hydroxylated monoclinic HfO2(-111) with terminal and bridging OH densities of 2.3 and 2.3 nm⁻² respectively, band of the O-H stretch of hydrogen-bonded OH bonded to two Hf (2 modes per cell) at the reacting site before the step O-H* + MoF6 → O-MoF5* + HF, supercell cross-section 1.3 nm² by r2SCAN+rVV10 (remark: such values missed their lab check in r2SCAN+rVV10; other bonds also changed, which the equation doesn't show; rough for a hydrogen-bonded group) → Morse estimate of the anharmonic vibrational wave number 2814 cm-1
β-Si3N4(0001) (NH2: 6.0 nm⁻², NH: 6.0 nm⁻²), band of the N-H stretch of weakly hydrogen-bonded NH bonded to two Si (3 modes per cell) at the reacting site before the step N-H* + HfCl4 → N-HfCl3* + HCl, supercell cross-section 1.5 nm² by r2SCAN+rVV10 (remark: such values missed their lab check in r2SCAN+rVV10; rough for a hydrogen-bonded group) → Morse estimate of the anharmonic vibrational wave number 3221 cm-1